formula, symmetry, theory, heat of formation [eV/atom]
LuCoSn, Pnma, r²SCAN, -0.45